GGA-PBEsol predicts that B7N4P3 (space group R3m) (ε_biax = -1.5% in the (0001) plane) has an out-of-plane strain normal to (0001) of 0.521 %.